monoclinic Mo₃WS₄Se₄ [#6], -1% equibiaxial strain in (001)
functional: rev-vdW-DF2
hole mass (harmonic mean over directions): 1.013 m_e
energy relative to the unstrained cell: 3.213 meV/atom
mean in-plane stress, positive in tension: -2.545 GPa

monoclinic AlTlH₄ [#15]
functional: DFT-r2SCAN
hole mass (harmonic mean over directions): 0.526 m_e

MoAsF [R3m], +0.75% uniaxial strain along [1-100]
functional: DFT (LDA)
remark: doubtful
hole mass (harmonic mean over directions): 1.647 m_e

Mo2SSeTe2 [Cm]
functional: DFT (LDA)
hole mass (harmonic mean over directions): 1.404 m_e

monoclinic Al₂Ga₂AsSb₃ [#6]
functional: DFT-r2SCAN
hole mass (harmonic mean over directions): 0.137 m_e

LiGaO2 [P4/mmm], -0.8% uniaxial strain along [001]
functional: PW91
hole mass (harmonic mean over directions): 1.172 m_e

rhombohedral PtO₈ICl [#146]
functional: r2SCAN+rVV10
remark: doubtful
hole mass (harmonic mean over directions): 5.054 m_e

Na2CaZrO4 [P-1]
functional: DFT-PBE
remark: doubtful
hole mass (harmonic mean over directions): 1.422 m_e

orthorhombic AlFeBi₂O₆ [#25], +2% equibiaxial strain in (001)
functional: DFT (LDA)
remark: not the ground state; doubtful
hole mass (harmonic mean over directions): 2.416 m_e

monoclinic GeSi₄ [#12], +2% uniaxial deformation along [010]
functional: DFT (LDA)
hole mass (harmonic mean over directions): 0.207 m_e

monoclinic Al₃GaZn₆O₁₂ [#8]
functional: DFT-PBEsol
hole mass (harmonic mean over directions): 1.175 m_e

tetragonal CSi₇ [#121]
functional: DFT-PBE
hole mass (harmonic mean over directions): 0.289 m_e
shear modulus (Hill average): 75.82 GPa
Young's modulus (Hill average): 184.3 GPa
elastic constant C11: 183.2 GPa
elastic constant C12: 69.85 GPa